Within PET-MAD-S 1.6+D3(BJ) (machine-learned potential), hexagonal ordered GaTe$_{0.5}$Se$_{0.5}$ (P6$_3$mc, No. 186) is found to have a polycrystalline shear modulus in the Voigt-Reuss-Hill approximation of 18.14 GPa, a Young's modulus (Voigt–Reuss–Hill average) of 45.10 GPa, an elastic stiffness constant C$_{11}$ of 84.56 GPa, an elastic stiffness constant C$_{12}$ of 21.58 GPa, an elastic stiffness constant C$_{13}$ of 10.04 GPa and an elastic stiffness constant C$_{33}$ of 36.41 GPa.
Within r²SCAN, tetragonal As$_2$Ba$_5$OSe (P4/mmm, No. 123) is found to have a polycrystalline shear modulus in the Voigt-Reuss-Hill approximation of 23.14 GPa, a Young's modulus (Voigt–Reuss–Hill average) of 58.12 GPa, an elastic stiffness constant C$_{11}$ of 81.02 GPa, an elastic stiffness constant C$_{12}$ of 18.14 GPa and an elastic stiffness constant C$_{13}$ of 20.78 GPa.
Within r²SCAN, tetragonal As$_2$HfMgTi$_2$ (I4mm, No. 107) is found to have a polycrystalline shear modulus in the Voigt-Reuss-Hill approximation of 48.24 GPa, a Young's modulus (Voigt–Reuss–Hill average) of 126.8 GPa, an elastic stiffness constant C$_{11}$ of 135.1 GPa, an elastic stiffness constant C$_{12}$ of 88.96 GPa, an elastic stiffness constant C$_{13}$ of 97.43 GPa and an elastic stiffness constant C$_{33}$ of 214.4 GPa.
Within PET-OMat-S (machine-learned potential), W4AgRhAl6 (P-3m1) is found to have a polycrystalline shear modulus in the Voigt-Reuss-Hill approximation of 60.81 GPa, a Young's modulus (Voigt–Reuss–Hill average) of 163.5 GPa, an elastic stiffness constant C$_{11}$ of 257.4 GPa, an elastic stiffness constant C$_{12}$ of 127.4 GPa, an elastic stiffness constant C$_{13}$ of 118.2 GPa and an elastic stiffness constant C$_{33}$ of 343.6 GPa.